zinc oxide (ZnO), nearest-neighbor N_O–Znᵢ pair, charge +2, spin 1/2, about C1 symmetry, nucleus: O with 4 Zn at 1.94 to 1.99 Å, 3.18 Å from the atom with the most spin by r2SCAN on HSE06 geometries (remark: in a test radical the isotropic part was over 25% off the all-electron value) => isotropic hyperfine interaction with the oxygen-17 nucleus -10.9 MHz, ¹⁷O dipolar hyperfine coupling T (A∥ = a_iso + 2T) -9.43 MHz
bixbyite In2O3 [Ia-3], Ti on In's site next to interstitial O, charge 0, spin 1/2, on the In site with 6 O at a mean 2.19 Å, about C1 symmetry, nucleus: O with 1 Ti at 1.95 Å, 1 O at 2.04 Å and 2 In at 2.12 to 2.23 Å, 2.04 Å from the atom with the most spin by DD-PBE0 on HSE06 geometries (remark: this charge is never the stable one) => isotropic hyperfine interaction with the oxygen-17 nucleus -73.1 MHz, ¹⁷O dipolar hyperfine coupling T (A∥ = a_iso + 2T) -74.3 MHz, ¹⁷O quadrupole coupling constant -4.38 MHz, net spin within the atom's Voronoi cell 0.455 electrons
α-quartz silica [P3₂21, no. 154], nearest-neighbor B_Si–Fᵢ pair, charge -1, spin 1/2, about C1 symmetry, nucleus: O with 2 Si at 1.68 to 1.85 Å, 2.01 Å from the atom with the most spin by r2SCAN on HSE06 geometries (remark: in a test radical the isotropic part was over 25% off the all-electron value) => isotropic hyperfine interaction with the oxygen-17 nucleus -45.7 MHz, ¹⁷O dipolar hyperfine coupling T (A∥ = a_iso + 2T) -84.6 MHz
m-hafnium oxide, nearest-neighbor Hᵢ–Hᵢ pair, charge -1, spin 1/2, about Ci symmetry, nucleus: O with 4 Hf at 2.13 to 2.28 Å, 2.73 Å from the atom with the most spin, mean of 2 alike by r2SCAN on HSE06 geometries (remark: this charge is never the stable one; in a test radical the isotropic part was over 25% off the all-electron value) => isotropic hyperfine interaction with the oxygen-17 nucleus -5.72 MHz, ¹⁷O dipolar hyperfine coupling T (A∥ = a_iso + 2T) -2.84 MHz
monoclinic zirconia [P2₁/c, no. 14], Si_Zr center, charge -1, spin 1/2, about C1 symmetry, nucleus: O with 1 Si at 1.66 Å and 2 Zr at 2.13 to 2.22 Å, 1.66 Å from the atom with the most spin by DD-PBE0 on HSE06 geometries => isotropic hyperfine interaction with the oxygen-17 nucleus -62.7 MHz, ¹⁷O dipolar hyperfine coupling T (A∥ = a_iso + 2T) -8.57 MHz, ¹⁷O quadrupole coupling constant -3.27 MHz, net spin within the atom's Voronoi cell 0.053 electrons
HfZrO4 [Pc], Si on Hf's site, polar orthorhombic phase, Hf and Zr in alternate (001) planes, charge -1, spin 1/2, about C1 symmetry, nucleus: O with 1 Si at 1.67 Å, 1 Hf at 2.17 Å and 1 Zr at 2.24 Å, 1.67 Å from the atom with the most spin by hybrid DFT (HSE06) => isotropic hyperfine interaction with the oxygen-17 nucleus -67.1 MHz, ¹⁷O dipolar hyperfine coupling T (A∥ = a_iso + 2T) -10.7 MHz, net spin within the atom's Voronoi cell 0.066 electrons, s contribution to the site's PAW-sphere spin magnetisation 0.008 electrons, net p-electron spin within the atom's projector augmented-wave sphere 0.047 electrons
IGZO (InGaZnO₄) [P2/m, no. 10], nearest-neighbor W_In–V_In pair, Ga and Zn ordered in rows, charge +1, spin 1/2, on the In site with 6 O at a mean 2.19 Å and the In site with 6 O at a mean 2.19 Å, about C1 symmetry, nucleus: O with 1 Zn at 2.02 Å and 2 In at 2.22 to 2.23 Å, with the most spin by r2SCAN on HSE06 geometries (remark: in a test radical the isotropic part was over 25% off the all-electron value) => isotropic hyperfine interaction with the oxygen-17 nucleus -95.8 MHz, ¹⁷O dipolar hyperfine coupling T (A∥ = a_iso + 2T) -118 MHz
zircon (ZrSiO₄), V_Zr center, charge -3, spin 1/2, about Cs symmetry, nucleus: O with 1 Si at 1.61 Å and 2 Zr at 2.15 to 2.30 Å, 2.73 Å from the atom with the most spin, mean of 2 alike by hybrid DFT (HSE06) (remark: this charge is never the stable one; the state is in doubt) => isotropic hyperfine interaction with the oxygen-17 nucleus -1.21 MHz, ¹⁷O dipolar hyperfine coupling T (A∥ = a_iso + 2T) -4.37 MHz, ¹⁷O quadrupole coupling constant -2.79 MHz, η_EFG 0.89, net spin within the atom's Voronoi cell 0.022 electrons, net p-electron spin within the atom's projector augmented-wave sphere 0.020 electrons
alpha-alumina [R3̄c, no. 167], As_Al center, charge -3, spin 1/2, about C1 symmetry, nucleus: O with 3 Al at 1.77 to 1.91 Å and 1 As at 2.01 Å, 2.01 Å from the atom with the most spin by hybrid DFT (HSE06) (remark: this charge is never the stable one) => isotropic hyperfine interaction with the oxygen-17 nucleus -26.5 MHz, ¹⁷O dipolar hyperfine coupling T (A∥ = a_iso + 2T) -7.91 MHz, ¹⁷O quadrupole coupling constant -1.84 MHz, η_EFG 0.05, net spin within the atom's Voronoi cell 0.054 electrons, s contribution to the site's PAW-sphere spin magnetisation 0.003 electrons
beta-Ga2O3 [C2/m], vacancy of Ga, charge +1, spin 1, on the Ga site with 4 O at a mean 1.84 Å, about C1 symmetry, nucleus: O with 1 O at 1.31 Å and 1 Ga at 1.99 Å, 5.6 Å from the atom with the most spin by DD-PBE0 on HSE06 geometries (remark: a lower, rearranged state exists; the state is in doubt) => isotropic hyperfine interaction with the oxygen-17 nucleus -20.2 MHz, ¹⁷O dipolar hyperfine coupling T (A∥ = a_iso + 2T) -34.6 MHz, ¹⁷O quadrupole coupling constant -13.8 MHz, net spin within the atom's Voronoi cell 0.386 electrons
hafnon (hafnium silicate), nearest-neighbor V_O–V_Si pair, charge -1, spin 1/2, about C1 symmetry, nucleus: O with 2 Hf at 2.05 to 2.13 Å and 1 O at 2.22 Å, with the most spin by DD-PBE0 on HSE06 geometries (remark: this charge is never the stable one) => isotropic hyperfine interaction with the oxygen-17 nucleus -63.7 MHz, ¹⁷O dipolar hyperfine coupling T (A∥ = a_iso + 2T) -131 MHz, ¹⁷O quadrupole coupling constant -14.9 MHz, net spin within the atom's Voronoi cell 0.875 electrons
cubic Y2O3 [Ia-3], vacancy of Y, charge -2, spin 1/2, on the Y site with 6 O at a mean 2.28 Å, about C1 symmetry, nucleus: O with 3 Y at 2.15 to 2.20 Å, 3.2 Å from the atom with the most spin by DD-PBE0 on HSE06 geometries (remark: this charge is never the stable one) => isotropic hyperfine interaction with the oxygen-17 nucleus -3.01 MHz, ¹⁷O dipolar hyperfine coupling T (A∥ = a_iso + 2T) -3.52 MHz, ¹⁷O quadrupole coupling constant -1.42 MHz, net spin within the atom's Voronoi cell 0.020 electrons
quartz-type germanium dioxide, V_Ge center, charge -1, spin 1/2, about C1 symmetry, nucleus: O with 2 Ge at 1.74 to 1.75 Å, 2.87 Å from the atom with the most spin by hybrid DFT (HSE06) (remark: this charge is never the stable one) => isotropic hyperfine interaction with the oxygen-17 nucleus -10.9 MHz, ¹⁷O dipolar hyperfine coupling T (A∥ = a_iso + 2T) -2.92 MHz, ¹⁷O quadrupole coupling constant -7.65 MHz, η_EFG 0.60, net spin within the atom's Voronoi cell 0.016 electrons, s contribution to the site's PAW-sphere spin magnetisation 0.001 electrons
rutile tin dioxide [P4₂/mnm, no. 136], V_O center, charge +1, spin 1/2, about C2v symmetry, nucleus: O with 3 Sn at 2.05 to 2.12 Å, 2.05 Å from the atom with the most spin by DD-PBE0 on HSE06 geometries => isotropic hyperfine interaction with the oxygen-17 nucleus -116 MHz, ¹⁷O dipolar hyperfine coupling T (A∥ = a_iso + 2T) -10.9 MHz, ¹⁷O quadrupole coupling constant 7.79 MHz, net spin within the atom's Voronoi cell 0.081 electrons
disilicon dinitride oxide (Si₂N₂O) [Cmc2₁, no. 36], C_N center, charge 0, spin 1/2, about C1 symmetry, nucleus: O with 2 Si at 1.62 to 1.63 Å, 2.82 Å from the atom with the most spin by hybrid DFT (HSE06) => isotropic hyperfine interaction with the oxygen-17 nucleus -5.88 MHz, ¹⁷O dipolar hyperfine coupling T (A∥ = a_iso + 2T) -3.38 MHz, ¹⁷O quadrupole coupling constant -5.18 MHz, η_EFG 0.14, net spin within the atom's Voronoi cell 0.020 electrons, s contribution to the site's PAW-sphere spin magnetisation 0.001 electrons